otherwise H-terminated Si(110), band of the antisymmetric Si-H stretch of SiH3 bonded to Si (one mode per cell) at the reacting site after the step Si2H6(g) → Si2H5* + H* (at two bonded surface atoms (bare Ge and bare Ge)), cell area 1.3 nm² by r2SCAN+rVV10 (remark: not checked against measurements; this method's intensities are noisy on Si and Ge, and weak ones by twofold or more; the product may have lower forms) → out-of-plane IR intensity per cell 2.6 km/mol